Calculated properties

Formula & System & Theory & Remark & NQCC C_Q for ¹⁷O [MHz] \\
\hline
non-crystalline InGaZnO$_{4}$ & O atom (bonded to 1 In and 2 Ga; 3.49 Å from the defect) at interstitial H (charge -1; as a hydroxyl; nearest metals Ga at 2.4 Å, Zn at 2.6 Å, In at 2.8 Å, Ga at 3.1 Å and Zn at 3.3 Å) & HSE06 on r2SCAN geometries & such values missed their lab check; a learned potential made the glass; metals trap two of the electrons, and in HSE06 such forms are almost never as stable as charge +1; includes a lasting rearrangement of the glass & 5.69 \\